optB88-vdW predicts that HgGa4P4Se (R3m) has a harmonic average of the effective mass of holes over crystal directions of 0.239 mₑ.
vdW-DF2 predicts that carbon replacing germanium (C_Ge) (next to 2 Ge, 2 Ta and 7 V) in Ta3V7Ge6 (P-62m) (1 in 12) has a density of states within about 0.4 eV of the Fermi energy of 0.696 states/eV per atom.
r2SCAN gives Ge2SnSi3C6 (P1) a ΔEf of 0.50 eV atom⁻¹.
vdW-DF-C09 gives CsRbPtBi2 (Cmcm) an average electron effective mass of 0.23 mₑ.
HISS gives the (100) face of SrZnSb2 (I4/mmm) (4.4 Å film) a calculated band-gap energy of 1.00 eV.
PBEsol gives the (100) face of RbICl (P-1) (18.3 Å film) an ionization potential (IP) of 5.29 eV.
AM05 gives a neutral Ga-on-Si antisite in PtGaSi (P4/nmm) (24-atom cell) a density of states within about 0.4 eV of the Fermi energy of 0.346 states/eV per atom.
PET-OMAD-S (machine-learned potential) gives In2AlBSb4 (Cm) a lowest optical-branch frequency at the BZ center (negative for an imaginary mode) of 28.15 cm⁻¹.
OFR2 predicts that manganese replacing molybdenum (Mn_Mo) in V2MoCr (Fm-3m) (1 in 8) has a density of states within about 0.4 eV of the Fermi energy of 0.973 states/eV per atom.
HSE12 predicts that the (100) face of MnCo4Ni4 (I4/mmm) (11.1 Å film) has a net magnetic moment μ of 1.71 μ_B/atom.
r2SCAN+rVV10 gives a neutral nitrogen-on-sulfur antisite defect (N_S) in PbC2N2S2 (C2/c) (28-atom cell, from the pure elements) a formation energy of 2.08 eV.
r2SCAN predicts that CuGa5O8 (F-43m) has a density of states within about 0.4 eV of the Fermi energy of 0.460 states/eV per atom, a spin polarisation near the Fermi level of -14.66 % and a maximum local spin moment of 0.079 Bohr magnetons.
HSE06 gives the (100) face of CuAuSn (I4/mmm) (6.1 Å film) (remark: doubtful: the k-mesh, or the interpolation on it, may be too coarse) an electron work function of 4.52 eV.
PBEsol gives a thin (110)-oriented layer of Ti3V (about 11 Å thick, with Zr for the outermost Ti) a mean nearest-neighbour (NN) spacing of 2.636 Å, a vertical height h between the lowest and highest atoms of 9.732 Å and a distance from a substituted site to the nearest host atom in the film of 2.724 Å.
HSE06 predicts that selenium replacing bismuth (Se_Bi) (14-fold site) in Sr8Bi4OF2 (I4/mmm) (1 in 8) has a calculated maximum bandgap in the neighbourhood of the Fermi energy of 1.325 eV and a calculated ε(lowest unoccupied) − ε(highest occupied) of 0.000 eV.
v2-sregTM gives Fe2CuAl3 (P4/mmm) a density of states within about 0.4 eV of the Fermi energy of 0.825 states/eV per atom and a maximum local spin moment of 0.026 Bohr magnetons.
PBEsol gives a thin (001)-oriented layer of RbTiSe2 (about 8 Å thick (on the ordered crystal's own axes)) a lattice constant a of 7.509 Å, a lattice constant b of 12.12 Å, a mean nearest-neighbour (NN) spacing of 2.645 Å and a vertical height h between the lowest and highest atoms of 6.732 Å.
PBE0 gives a neutral arsenic-on-phosphorus antisite defect (As_P) (site 1 of 2) in In3Ga5P2As6 (P1) (32-atom cell) a calculated maximum bandgap in the neighbourhood of the Fermi energy of 1.460 eV and a calculated ε(lowest unoccupied) − ε(highest occupied) of 1.460 eV.
r2SCAN gives the (11-20) surface of ZnBi2O6 (P-31m) (10.9 Å film) a conduction band minimum below the vacuum level of 7.12 eV.
HSE06 gives the (100) face of W2RuSe4 (P-1) (13.1 Å film) a calculated band-gap energy of 1.18 eV.
PBEsol predicts that a neutral Pd vacancy in BaPd4BiP2 (P4/mmm) (32-atom cell, from the pure elements) has a formation energy of 0.90 eV.
PET-OMat-S+D3(BJ) (machine-learned potential) predicts that GeSbSe3 (R-3) has a c44 of 12.10 GPa, a highest phonon frequency at q = 0 for the cell used in the calculation of 305.6 cm⁻¹ and a ν (Hill average) of 0.278.
LAK gives a neutral nitrogen vacancy defect (v_N) (next to 1 In and 5 Sc) in YSc4InN6 (Pm) (24-atom cell, from the pure elements) (remark: doubtful: it includes the strain energy of another functional's geometry) a formation energy of 3.58 eV.
HSE06 predicts that cadmium replacing ruthenium (Cd_Ru) in rutile ruthenium oxide (25% Cd) (remark: doubtful: the average over energy may be far from the value at the Fermi level itself, and can even change the other way) has a density of states within about 0.4 eV of the Fermi energy of 0.221 states/eV per atom.
HISS predicts that Ag5CuSn2 (Fmm2) has a density of states within about 0.4 eV of the Fermi energy of 0.228 states/eV per atom.
MS2 gives strontium replacing barium (Sr_Ba) in Ba2Mg17 (R-3m) (1 in 4) a density of states within about 0.4 eV of the Fermi energy of 0.504 states/eV per atom.
HISS predicts that V4Pd5 (I4/mmm) has a density of states within about 0.2 eV of the Fermi energy of 0.807 states/eV per atom.
LDA gives the (110) surface of V3Au2 (I4/mmm) (4.3 Å film) an electron work function of 4.65 eV.
PBEsol predicts that the (001) surface of RuAl2 (I4/mmm) (16.8 Å film) has a surface formation energy of 1.79 J/m2.
r2SCAN+D4 predicts that the (001) surface of LiInSi2O6 (C2/c) (5.1 Å film) (remark: doubtful: it includes the strain energy of another functional's geometry) has a surface formation energy of 1.58 J/m2.
r2SCAN predicts that antimony replacing arsenic (Sb_As) (site 2 of 2) in Y8GeAs4S3 (R-3m) (1 in 8) has a lattice constant a of 8.147 Å, a c of 19.91 Å, an average nearest-neighbor distance at the 6-coordinate dopant site of 2.965 Å and a relative change in volume per atom of 1.309 %.
HSE06 predicts that sulfur replacing oxygen (S_O) in Ti3Cu3O (Fd-3m) (1 in 4) has an energy of substitution of 2.80 eV.